Simulation summary

* monoclinic VNi5 (110) surface [C2/m, monoclinic], 12.5 Å thick film: HISS theoretical band gap 0.0 eV
* hexagonal Sc2ZnAl3 [P63/mmc, hexagonal], Cu-on-Zn substitution, substitution level 1/6: MACE-MPA-0 (machine-learned potential) energy of substitution -0.2 eV